Calculated properties

Crystal & Symmetry & Theory & Resistivity times mean free path along worst axis [×10⁻¹⁶ Ω m²] \\
\hline
intermetallic La$_{2}$Y$_{3}$In$_{4}$ & P2$_{1}$/c, No. 14 & r2SCAN meta-GGA & 82.8 \\
intermetallic CsK$_{3}$Na$_{8}$ & P3m1, No. 156 & r2SCAN meta-GGA & 33.3 \\
HfReSi (hafnium rhenium silicide) & P-62m, No. 189 & r2SCAN meta-GGA & 61.3 \\
C$_{3}$OSc$_{8}$Se$_{4}$ & R-3m, No. 166 & r2SCAN meta-GGA & 35.5 \\
CuAuTe (copper gold telluride) & C2/m, No. 12 & r2SCAN+rVV10 & 77.2 \\
CuGa$_{2}$Ir$_{2}$MnV$_{2}$ & P-4m2, No. 115 & r2SCAN meta-GGA & 30.5 \\
KAgHgBr$_{5}$ (potassium silver mercury bromide) & C2/c, No. 15 & r2SCAN+rVV10 & 547 \\
intermetallic CaInSn & P2$_{1}$/c, No. 14 & r2SCAN meta-GGA & 174 \\
intermetallic Sc$_{2}$Zr$_{3}$Ni$_{4}$ & P2$_{1}$/c, No. 14 & r2SCAN meta-GGA & 36.0 \\
CaZrSe3 & P63/mmc & r2SCAN+rVV10 & 272 \\
intermetallic Sr$_{3}$Ag$_{4}$Zn$_{4}$ & Immm, No. 71 & r2SCAN meta-GGA & 18.8 \\
intermetallic LaNi$_{3}$Sn$_{2}$ & P-62m, No. 189 & r2SCAN meta-GGA & 46.1 \\